Simulation summary

With r²SCAN molecular dynamics, we obtain for the recoil ejection of Mo from the surface of uncovered Mo(100) substrate (kick along the outward normal to the Mo atom, which has 9 Mo-Mo bonds to the surface and is outermost, 0.79 nm² cell at 0 K, one trajectory after a recoil of 6.766 eV) a magnetic moment from the spin density inside the Mo's atomic spheres at a simulation time of 15.36 fs of 1.79 μB, a magnetic moment from the spin density inside the Mo's atomic spheres at a simulation time of 32.39 fs of 3.36 μB, a magnetic moment from the spin density inside the Mo's atomic spheres at a simulation time of 48.56 fs of 3.85 μB, a magnetic moment from the spin density inside the Mo's atomic spheres at a simulation time of 71.17 fs of 4.18 μB, a magnetic moment from the spin density inside the Mo's atomic spheres at a simulation time of 98.31 fs of 4.35 μB and a magnetic moment from the spin density inside the Mo's atomic spheres at a simulation time of 125.39 fs of 4.43 μB. With harmonic transition-state theory on r²SCAN+rVV10//rev-vdW-DF2, we obtain for the surface reaction CH₂NN_ads → CH₂_ads + N₂_ads over Pt(111) (remark: the same calculation in rev-vdW-DF2 missed its lab check on barriers) a log10 of the forward rate coefficient in s⁻¹ at 200 °C of 9.6, a log10 of the forward rate coefficient in s⁻¹ at 300 °C of 10.3, a log10 of the forward rate coefficient in s⁻¹ at 400 °C of 10.8 and a base-10 logarithm of the per-site reverse rate constant in s⁻¹ at 300 °C and unit coverages of 0.2. With LC-ωPBE-D3(BJ)/SMD//B3LYP-D4, we obtain for the reaction of HF with Sc(OH)F(H₂O)–NHSc(OH)₂(H₂O) (model compound for ScN) that cleaves the Sc–N linkage in aqueous solution (3 further explicit waters, etchant at 1 mol/L, a path on which the metal first binds the new group) (remark: this method missed its lab check; includes the metal's uptake of water; the metal may hold too few waters; forms with a further bridge, which can be much lower, were left out) a ΔG(separated reactants → reactant complex) at 25 °C of -94.0 kJ/mol, a relative Gibbs energy of TS1 (Sc-F formation, 25 °C, separated reactants taken as zero) of -68.9 kJ/mol, a relative Gibbs energy ΔG of the intermediate (bond uncleaved, incoming non-water group bound to the metal, 25 °C, separated reactants as zero) of -119.4 kJ/mol, a relative Gibbs energy of TS2 (Sc-N cleavage and H transfer, 25 °C, separated reactants = 0) of -76.7 kJ/mol and a free energy of the product complex with respect to the isolated reactants at 25 °C of -183.5 kJ/mol. Calculations on an F atom (bonded to C of the surface) of reacted ClF3 (split into ClF (with no bond to the surface), CH3F (with CH3 from the slab, with no bond to the surface) and F (on Si)) on α-cristobalite SiO₂(101) surface with 4.9 Si-CH₃ groups per nm² (coverage 0.61 per nm²) with HSE06 ΔSCF on r²SCAN+rVV10 geometries (remark: not checked against measurements; other products may be lower) yield an E_B(F 1s) minus mean E_B of the 3 F bonded to Cl in gaseous ClF₃ of -1.71 eV. Calculations on the recoil ejection of SiCl2 from the surface of NH₂/NH-terminated a-Si₃N₄, reconstructed, then dosed with HCl at 6.9 nm⁻² (kick along the outward normal to the group SiCl2 as a whole, which has 2 Si-N bonds to the surface and whose Si lies 4.09 Å below the highest atom, 1.16 nm² cell at 0 K) with r²SCAN molecular dynamics (remark: not checked against measurements; a learned potential made the glass) yield an estimated outward kinetic energy of the ejected SiCl after a recoil of 28.07 eV of 0.66 eV and an estimated outward kinetic energy of the ejected SiCl₂ after a recoil of 29.05 eV of 4.69 eV. With ωB97M-V/SMD//B3LYP-D4, we obtain for the aqueous cleavage of the Si-Si bond of Si(OH)3-SiF3 (a cluster model of silicon) by HF (3 further explicit waters, etchant at 1 mol/L, associative path) (remark: this method missed its lab check) a Gibbs free energy barrier at 25 °C (largest rise from the reactants or any preceding minimum) of 33.7 kJ/mol, a log10 of the Eyring rate constant per bond (s⁻¹) at 25 °C and 1 M etchant of 6.9 and a log_10 of the per-bond second-order Eyring rate constant (M⁻¹ s⁻¹) at 25 °C in the dilute limit of 6.9. Calculations on Ga on Hf's site next to a vacancy of O in HfZrO4 in Pc (on the O site with 2 Hf + 1 Zr neighbours at a mean 2.11 Å, net spin 0 μB at charge +1 and 1 μB at charge 0, in a metastable form at charge +1) with r²SCAN (remark: one charge is never the lowest (negative U); the host also self-traps holes; such values missed their lab check) yield a luminescence band width at 0 K for capture of a hole by the defect with charge 0 of 0.53 eV. Calculations on amorphous Hf₂Si₂O₅N₂ with one added Ni atom (mean over cells' lowest sites) with PBEsol on r²SCAN geometries (remark: not checked against measurements; a learned potential made the glass; charge or spin leaves the guest in some cells; inside a band) yield a (+3/+2) charge transition level above the VBM of -0.17 eV. With ωB97X-D3(BJ), we obtain for the gas-phase oxidative addition MoHCp(CO)2 + HI → MoH2CpI(CO)2 a d(I–H) of the broken bond in the product of 2.82 Å, a Mayer bond order (MBO) of the cleaved I–H bond in the product of 0.00, a length of the newly formed Mo–I bond in the product of 2.77 Å, a MBO(Mo–I) for the new bond in the product of 0.97, a length of the newly formed Mo–H bond in the product of 1.69 Å and a MBO(Mo–H) for the new bond in the product of 0.73. Calculations on Al/P co-substituted Pca2₁ HfO₂ (Al on 3.12% of cation sites, P on 3.12% of cation sites) (stress-free, one quasi-random Hf30AlPO64 cell, uniform polarization reversal with the polar and spacer layers swapping roles) with r²SCAN+rVV10 (remark: not checked against measurements; a more distorted form of the stress-free polar phase is lower; another path to the same state is lower) yield a barrier height for polarization switching of 63.6 meV per formula unit. Calculations on the point defect Co_Si in sinoite (disilicon dinitride oxide) (charge -2, spin 3/2, about C1 symmetry, nucleus: Si with 1 O at 1.64 Å and 3 N at 1.64 to 1.74 Å, 2.98 Å from the atom with the most spin) with PBEsol on HSE06 geometries (remark: the isotropic part lacks core polarization) yield an isotropic HFCC of ²⁹Si of -1.59 MHz and an anisotropic HF interaction constant b for ²⁹Si (defined by A∥ = a + 2b) of -0.46 MHz. Calculations on an ordered monolayer of the carboxylic acid C7H6O2 (R-COOH → RCOO* + ½ H2, R = phenyl) on clean (110) facet of RuAl (3.19 molecules per nm², 2 per cell) with r²SCAN+rVV10 on rev-vdW-DF2 geometries (remark: not checked against measurements; r2SCAN+rVV10's magnetism here may be an artefact) yield a work function Φ of the uncoated substrate of 4.82 eV. Calculations on an O atom (bonded to 1 In, 1 Ga and 1 Zn; 2.94 Å from the defect) at interstitial H (charge -1; as H on metal; nearest metals Zn at 1.7 Å, Zn at 1.7 Å, Zn at 3.1 Å, Zn at 3.1 Å and Zn at 3.3 Å) in non-crystalline In–Ga–Zn oxide with [In]:[Ga]:[Zn] = 1:3:6 with HSE06 on r²SCAN geometries (remark: such values missed their lab check; a learned potential made the glass; usually not the lowest form at this charge) yield a ¹⁷O quadrupole coupling constant (C_Q) of 3.74 MHz. With r²SCAN, we obtain for In on Hf's site next to interstitial Cu in monoclinic HfO2 in P21/c (in its lowest form at each charge) (remark: not checked against measurements) a relaxation volume in charge state 0 of 8.4 Å^3, a slope of the defect formation energy versus biaxial strain in the (001) plane (tensile positive) for charge state 0 of -150 meV/% and a dE_f/dε (uniaxial stress ∥ [100], tensile ε > 0, q = 0) of -58 meV/%. Calculations on an ordered monolayer of the carboxylic acid C7HF5O2 (R-COOH → RCOO* + H*, R = pentafluorophenyl, H* on a surface anion) on clean (101̄0) facet of AlN (2.59 molecules per nm², 2 per cell) with rev-vdW-DF2 (remark: this kind of calculation missed its lab check) yield a SAM thickness (uncoated surface's top atom to molecules' top atom, H atoms excluded) of 7.3 Å. With r²SCAN+rVV10, we obtain for a ferroelectric o-phase (Pca21) HfO₂ (001) layer between two grounded Re (0001) contacts (8 cation planes thick, hcp Re strained to fit the film, abrupt single-domain model, polarization counted from cubic fluorite) (remark: not checked against measurements; the electrode is strained by up to 5.3%) an out-of-plane E-field in the film (negative if depolarizing) of 7.7 MV/cm. With HSE06 on r²SCAN geometries, we obtain for ZnTe (F-43m) with Cl replacing 3.12% of the Te atoms (5.6×10²⁰ cm⁻³) (periodic array of neutral dopants, at the undoped r2SCAN+rVV10 lattice, no spin-orbit coupling) (remark: not checked against measurements; its carriers are neither clearly free nor bound) an E_c(L) − E_CBM in the undoped host of 0.396 eV. With HSE06, we obtain for the (Be_Ga–V_N) defect complex in wurtzite gallium mononitride (charge +1, spin 1/2, about C3v symmetry, nucleus: N with 4 Ga at 1.91 to 1.97 Å, 1.91 Å from the atom with the most spin, mean of 3 alike) (remark: this charge is never the stable one) a ¹⁴N A-tensor eigenvalue of smallest magnitude of 5.41 MHz, an intermediate-magnitude principal value of the ¹⁴N hyperfine tensor of 5.50 MHz, an A(¹⁴N) principal value (largest in magnitude) of 11.4 MHz and a core contribution to A_iso(¹⁴N) of -1.82 MHz. Calculations on the reaction SiCl4* → SiCl3* + Cl* on Ru/Si-terminated CsCl-type RuSi(110) precovered with 3.1 PF3 per nm² (0.97 nm² cell) with harmonic transition-state theory on r²SCAN+rVV10//rev-vdW-DF2 (remark: the same calculation in rev-vdW-DF2 missed its lab check on clean surfaces' barriers; DFT didn't follow the whole path; may be too fast, as any rise to the separated fragments isn't counted) yield a log10 of the forward rate coefficient in s⁻¹ at 200 °C of 0.3, a log10 of the forward rate coefficient in s⁻¹ at 300 °C of 2.4, a log10 of the forward rate coefficient in s⁻¹ at 400 °C of 3.8 and a log10(s_r) at 300 °C, with s_r the reactive sticking coefficient without blocking by the layer of -8.1. With HSE06, we obtain for an O vacancy near the interface of Al2O3 on In-terminated InAs(001) (0.2 Å into the InAs from interface 2, the lower cation-terminated (001) face of InAs against Al2O3, at a site bonded to 1 Al + 2 In, Fermi level at the VBM of InAs, against O2 molecules) (remark: one site in one model; includes a wider rearrangement of the stack; not converged with the cell's size; an unsure charge correction; not checked against measurements) an E^f (q = +2) of 0.04 eV. With PBE0-D3(BJ)//ωB97X-D3(BJ) (ωB97X-V for some structures), we obtain for an intermediate minimum on the potential energy surface for the gas-phase ligand exchange WO(CH₃)₃F + Al(CH₃)₃ → WO(CH₃)₄ + Al(CH₃)₂F (singlet, with both the old and the new bonds) (remark: not checked against measurements) an enthalpy change from the free reactants at 298 K of -77.4 kJ/mol. Calculations on the point defect Gd_Si in zircon-type hafnium(IV) silicate with G0W0 from r²SCAN + r²SCAN relaxation energies (remark: the carriers may be the host's own; a charge may not be stable; the host's gap may be too narrow; the carriers probably lie mostly on the host's atoms; not converged with the cell's size; not checked against measurements; 4f levels left out) yield a (+3/+2) charge transition level above the VBM of 0.81 eV. With RPBE, we obtain for diffusion of the pair of substitutional Al and a vacancy on Ti sites along the Σ5 (210)[001] symmetric tilt grain boundary in rock-salt TiN (remark: not checked against measurements) a migration energy along [001] of 3.36 eV, a migration energy along [12̄0] of 3.36 eV, a lowest activation energy for migration along the boundary minus that in the bulk of -0.12 eV and a migration barrier in the easiest direction minus the bulk's, plus the segregation energy of -0.70 eV. With r²SCAN ΔSCF on r²SCAN+rVV10 geometries, we obtain for an O atom (bonded to H and C, and to La of the surface; donating an H bond to O) of intact adsorbed acetylacetone (enol) on pristine hexagonal La₂O₃(0001) (coverage 0.83 per nm²) (remark: its lab check passed, but had no case like this; the substrate's O line converged slowly; at best metastable, as a reacted form is lower) an initial-state contribution to the O 1s core-level shift relative to the substrate peak of 1.90 eV.